Simulation summary

- cubic yttrium oxide in Ia-3, V_O–Al_Y pair, charge -2, C1 symmetry: RPBE at r2SCAN's lattice mean Al–O distance (defect Al to 2 O neighbours) 1.856 Å